1. a free-standing (001) film of 6 cation layers cut from monoclinic (P21/c) ZrO2, with 1 HF taken up on each face per 27 Å² cell: one-shot HSE06 on r2SCAN+rVV10 orbitals and geometries (remark: not checked against measurements; sensitive to the arrangement of H) Δ(E_vac − E_VBM) relative to the bare film (bulk VBM, mean of the two faces) 0.18 eV
2. a free-standing (110) film of 6 cation layers cut from tetragonal (P42/nmc) HfO2, indexed on a 3.6 × 3.6 × 5.2 Å cell, with 3 H2O taken up on each face per 26 Å² cell: r2SCAN+rVV10 (remark: not checked against measurements; some molecules are loosely bound and turn easily; the bare film was held to its symmetry; sensitive to the arrangement of H) Δ(E_vac − E_VBM) relative to the bare film (bulk VBM, mean of the two faces) -2.24 eV
3. a free-standing (010) film of 6 cation layers cut from polar orthorhombic (Pca21) Hf0.5Zr0.5O2, polar axis c, Hf and Zr in alternate planes, with 2 NH3 taken up on each face per 27 Å² cell: one-shot HSE06 on r2SCAN+rVV10 orbitals and geometries (remark: not checked against measurements; sensitive to the arrangement of H) Δ(E_vac − E_VBM) relative to the bare film (bulk VBM, mean of the two faces) -3.21 eV